Calculated properties

Calculations on monoclinic MgPb2STeSe [Cm] with r²SCAN (remark: doubtful) yield a mean electronic dielectric constant ε∞ of 11.76 and a direction-averaged n(0) of 3.430.
Calculations on CoPd3Sn4 [P-3m1] (on the lattice of CoCu3Sn4) with r²SCAN yield a theoretical band-gap energy of 0.0 eV.
With GGA-PBEsol, we obtain for cubic Ag3SeH [Pm-3m] a polycrystalline longitudinal sound velocity of 3.704 km/s, a transverse acoustic velocity vT in polycrystalline form of 1.387 km/s and a θD from elastic constants of 190.3 K.
With HSE06+D3(BJ), we obtain for orthorhombic SnNbMo2S8 [Amm2] ([001] axis strained uniaxially by -1.6%) a density of states within about 0.4 eV of the Fermi energy of 0.241 states/eV per atom, a strain energy per atom of 1.948 meV per atom and an axial stress under uniaxial loading (tensile positive) of -2.223 GPa.
Calculations on C8H2Cl4O4 [C2/m] (at 3 GPa) with HSE06+D3 yield a theoretical band-gap energy of 4.4 eV.
Calculations on cubic IrSrBa2Se6 [Fm-3m] with GAM yield a volume of 32 A^3/atom.
Calculations on KNa2VO4 [I-42m] with DD-r2SCANH yield a theoretical band-gap energy of 7.7 eV.
With GGA-PBEsol, we obtain for orthorhombic VTi3O8 [Immm] (+0.75% isotropic strain within the (100) plane) a volume of 10 A^3/atom.